ternary skutterudite Rh₂Ge₃Se₃, (10-11)-oriented surface, top layer half a plane of Ge₂Se₂, then GeSe₂, Ge, 4 Rh, Ge, GeSe₂, Ge₂Se₂ and GeSe₂ by r2SCAN → tensile surface stress averaged over directions 0.3 N/m
CaLa₂MoO₆ (#14), (10-1)-oriented surface, top layer O, then O and O, from the bulk band edges by HSE06 → electron affinity 1.92 eV
hexagonal iron germanide (#191), (0001)-oriented surface, top layer half a plane of Ge, then Fe₃Ge by r2SCAN → moment within spheres of topmost atoms (Fe) 2.47 μB
Mg₂Mn(PO₄)₂ (#14), (13-1)-oriented surface, top layer O, then O, O and O by r²SCAN+U → filled surface states above valence top 0.90 eV, empty surface states below conduction bottom 0.33 eV, tensile surface stress averaged over directions 0.5 N/m
Mg2Mo3O8 (P63mc), interstitial Mg by r²SCAN with HSE06 band edges (remark: further charges may be stable) → unpaired electrons (charge +2) 0.00, unpaired electrons (charge +1) 1
diamond cubic Si (Fd-3m), As on Si's site next to S on Si's site by r2SCAN → transition level above valence band (+1/0) 0.71 eV
Nb3Te3Se (P63/m), random alloy by r²SCAN+rVV10 → mixing energy 17.8 meV/atom, interaction parameter 0.166 eV per shared site, density 7.03 g/cm³, volume above Vegard's law 0.4 %
Ir₄Ge₅ (#116), (104)-oriented surface, top layer Ge, then 2 Ge by r2SCAN → work function 4.67 eV
Y3Pt2Ga9 (Immm), (011) surface, ending in half a plane of Ga over Ga and Y by r2SCAN → tensile surface stress averaged over directions 1.2 N/m
K2NiF4-type Sr₂HfO₄, Cl substituting for O (Cl_O), Wyckoff 4e, x = 0, y = 0, z = 0.16 by HSE06 (remark: The perfect crystal gains by a distortion that a defect or a carrier set off in another calculation, so it is probably unstable at 0 K, and these numbers are for the undistorted form) → transition level above valence band (+1/0) 5.27 eV, transition level below conduction band (+1/0) 0.00 eV
CdS (P63mc), interstitial S by r²SCAN+rVV10 with HSE06 band edges → unpaired electrons (charge +2) 0.00, unpaired electrons (charge +1) 1, unpaired electrons (charge 0) 0.00
YbZn2As2 (P-3m1), (10-10) surface, ending in Yb over ZnAs by r2SCAN → work function 3.00 eV
TaNb₂B₄ (#71), (001)-oriented surface, top layer Nb, then B by r2SCAN → tensile surface stress averaged over directions 4.7 N/m
BaDy₂PdO₅ (#127), (001)-oriented surface, top layer half a plane of O, then BaPd, from the bulk band edges by r2SCAN (remark: 4f levels left out) → electron affinity 3.15 eV
AlV₃O₉ (#15), vanadium-on-Al antisite by r²SCAN with HSE06 band edges (remark: further charges may be stable) → unpaired electrons (charge +2) 0.00, unpaired electrons (charge +1) 1, unpaired electrons (charge 0) 2
RbNaS (#129), (100)-oriented surface, top layer RbNaS, then RbNaS by r²SCAN+rVV10 → theoretical gap at face 2.46 eV
anti-Ruddlesden–Popper Ca4As2O (I4/mmm), (101) surface, ending in half a plane of CaO over Ca, from the bulk band edges by r2SCAN → ionization energy 2.80 eV
Cr₀.₇₇₈Nb₀.₂₂₂Si₂ (#180), disordered solid solution by r2SCAN → formation energy -0.25 eV per atom
beta-strontium disilicide, (112)-oriented surface, top layer Si, then Sr by r2SCAN → outer atoms move out from slab middle (Si) -0.06 Å
alpha-alumina, interstitial H atom adjacent to Ti substituting for Al (Hᵢ–Ti_Al) by r2SCAN → binding energy (positive if they attract) (Ti_Al(+1) + H_i(+1) → Ti_Al–H_i(+2)) -0.40 eV, binding energy (positive if they attract) (Ti_Al(0) + H_i(+1) → Ti_Al–H_i(+1)) 0.13 eV, binding energy (positive if they attract) (Ti_Al(0) + H_i(0) → Ti_Al–H_i(0)) 2.25 eV, binding energy (positive if they attract) (Ti_Al(0) + H_i(-1) → Ti_Al–H_i(-1)) 1.45 eV, binding energy (positive if they attract) (Ti_Al(-1) + H_i(-1) → Ti_Al–H_i(-2)) 0.53 eV
HoRu2SiC (Cmcm) by r2SCAN → nearest neighbours (Ru–C) 1.85 Å, nearest neighbours (Ru–Si) 2.45 Å, nearest neighbours (Ho–C) 2.64 Å
K₃Mo₂Br₉ (#176), (0001)-oriented surface, top layer K, then 3 Br by r²SCAN+U+rVV10 → tensile surface stress averaged over directions 0.0 N/m
RbSm₃F₁₀ (#225), (110)-oriented surface, top layer F (out of 5 F), then 2 F, 2 Sm, 4 F (out of 5 F) and Rb₂Sm₂F₆, from the bulk band edges by r2SCAN (remark: 4f levels left out) → ionization energy 7.86 eV
Sr₃SbBO₃ (#194), Tb substituting for Sr (Tb_Sr), 2b (0 0 0.25), allowed μi giving the lowest defect E_form by r²SCAN with HSE06 band edges (remark: further charges may be stable) → formation energy with Fermi level in mid gap 0.76 eV
Ba₃V₁.₅Nb₀.₅O₈ (#166), disordered solid solution by r2SCAN → formation energy -3.15 eV per atom
Ba₃V₀.₅As₁.₅O₈ (#166), disordered solid solution by HSE06 → theoretical band gap with spin-orbit coupling 5.67 eV
BaLaPt₂Zn₂ (#164), (10-10)-oriented surface, top layer PtZn, then BaLa by r2SCAN → surface energy 0.95 J/m²
CaPdF4 (I4/mcm), (112) surface, ending in F over 2 F by r2SCAN → filled surface states above valence top 0.64 eV, tensile surface stress averaged over directions -0.1 N/m
Ca2Ge7O16 (P-4b2), Ca vacancy, in the growth that favours it most by r²SCAN with HSE06 band edges (remark: further charges may be stable) → formation energy with Fermi level at valence band top (charge -2) 8.46 eV
HfZrO4 (P-4m2), O vacancy, site 2g at 0 0.5 0.2 by DD-RSH-CAM (remark: further charges may be stable) → transition level above valence band (+2/0) 5.22 eV, transition level below conduction band (+2/0) 1.72 eV
Sr₃Ga₂P₄ (#15), Li substituting for Sr (Li_Sr), Wyckoff 4e, x = 0, y = 0.1, z = 0.25 by DD-RSH-CAM → transition level above valence band (+1/-1) 0.42 eV, transition level below conduction band (+1/-1) 1.53 eV
Hf₃GeO₈ (#121), (101)-oriented surface, top layer O, then Hf, from the bulk band edges by HSE06 → ionization energy 7.63 eV